Task: estimate the SevenNet-0 (machine-learned potential) result for GeSi5 [I-4m2] (-1.5% biaxial strain in the (001) plane).
Answer: elastic strain energy 4.263 meV atom⁻¹ and mean in-plane stress (negative in compression) -2.210 GPa

Task: estimate the PET-OMat-S+D3(BJ) (machine-learned potential) result for HfCl4 (hafnium tetrachloride) [P2/c] (-0.75% biaxial strain in the (001) plane).
Answer: elastic strain energy 0.169 meV atom⁻¹ and mean in-plane stress (negative in compression) -0.149 GPa

Q: What does PET-OMAD-S (machine-learned potential) give for LaCuOTe (lanthanum copper oxytelluride) [P4/nmm] (+4.5% shear strain between [110] and [001])?
A: The elastic strain energy is -1.874 meV atom⁻¹ and the shear stress component is 0.133 GPa.

Q: What does PET-OMat-S (machine-learned potential) give for Pb4SnS3Se2 [I4mm] (+1% uniaxial strain along [100], other dimensions held)?
A: The elastic strain energy is 0.679 meV atom⁻¹ and the axial stress under uniaxial loading (tensile positive) is 0.764 GPa.

Q: What does SevenNet-0 (machine-learned potential) give for Tb3Al [Pm-3m] (+1% uniaxial strain along [111])?
A: The elastic strain energy is 0.285 meV atom⁻¹ and the axial stress under uniaxial loading (tensile positive) is 0.333 GPa.

Task: estimate the DFT-PBEsol result for RbAlO2 (rubidium aluminate) [Fd-3m] (+0.8% biaxial strain in the (001) plane).
Answer: elastic strain energy 0.489 meV atom⁻¹ and mean in-plane stress (negative in compression) 0.660 GPa

Q: What does MACE-MPA-0+D3(BJ) (machine-learned potential) give for MgScGaO4 [R3m] (+0.5% uniaxial strain along [0001])?
A: The elastic strain energy is 0.159 meV atom⁻¹ and the axial stress under uniaxial loading (tensile positive) is 0.889 GPa.

Q: What does DFT-PBEsol give for Mn2FeTe3 [R-3c] (-3% biaxial strain in the (0001) plane) (remark: doubtful)?
A: The elastic strain energy is 14.14 meV atom⁻¹.

Task: estimate the MEAM (force field) result for alpha-titanium (+1.5% uniaxial strain along [11-20]).
Answer: elastic strain energy 1.431 meV atom⁻¹ and axial stress under uniaxial loading (tensile positive) 1.710 GPa

Q: What does SevenNet-0+D3(BJ) (machine-learned potential) give for Sn3SSe5 [P3m1] (-1% biaxial strain in the (0001) plane)?
A: The elastic strain energy is 1.589 meV atom⁻¹ and the mean in-plane stress (negative in compression) is -1.053 GPa.

Task: estimate the rigid-ion Morse (force field) result for ordered Ge0.75Si0.25O2 [Cmmm] (+1.5% biaxial strain in the (100) plane, other dimensions held).
Answer: elastic strain energy 8.904 meV atom⁻¹ and mean in-plane stress (negative in compression) 10.02 GPa

Q: What does MACE-MPA-0 (machine-learned potential) give for ordered Hg0.8Zn0.2Se [R3m] (+1% uniaxial strain along [0001])?
A: The elastic strain energy is 0.564 meV atom⁻¹ and the axial stress under uniaxial loading (tensile positive) is 0.618 GPa.

Q: What does MACE-MPA-0+D3(BJ) (machine-learned potential) give for InAl7N8 [P3m1] (-1% biaxial strain in the (10-10) plane)?
A: The elastic strain energy is 2.341 meV atom⁻¹ and the mean in-plane stress (negative in compression) is -3.489 GPa.

Task: estimate the PET-OMAD-S (machine-learned potential) result for ordered ZnSe0.5Te0.5 [P3m1] (+1.5% shear strain between [11-20] and [1-100]).
Answer: elastic strain energy 0.451 meV atom⁻¹ and shear stress component 0.374 GPa

Q: What does DFT (LDA) give for ordered Sb2S1.5Te1.5 [C2/m] (+2% biaxial strain in the (001) plane)?
A: The elastic strain energy is 4.475 meV atom⁻¹ and the mean in-plane stress (negative in compression) is 1.230 GPa.

Q: What does PET-OMAD-S+D3(BJ) (machine-learned potential) give for In2GaAl2N5 [R3m] (-1.2% biaxial strain in the (0001) plane)?
A: The elastic strain energy is 3.939 meV atom⁻¹ and the mean in-plane stress (negative in compression) is -4.327 GPa.